Q: What does GGA-PBE give for the point defect V_Ta^0 in ZrTaC2 [P4/mmm, #123] (32-atom host supercell)?
A: The mean outward shift of the defect site's first shell of neighbours is 0.121 Å and the largest shift of a host atom is 0.155 Å.

Task: estimate the GGA-PBE result for Sc2GaAl3N6 [C2/m, #12].
Answer: volume 10 Å³/atom

Task: estimate the GGA-PBE result for the point defect F_O (site 6 of 6) in Pb3ZrTi2O9 [P4mm, #99] (1 out of 18).
Answer: lattice constant a 4.014 Å, lattice constant c 12.90 Å, mean distance from the doped site to its nearest neighbour 2.012 Å and change in volume per atom -4.143 %

Q: What does PBEsol+D3(BJ) give for the point defect B_Be in SiS2-type beryllium iodide (25% B-doped) (remark: doubtful)?
A: The net spin moment of the cell is 0.250 μB and the largest spin moment on one atom is 0.030 μB.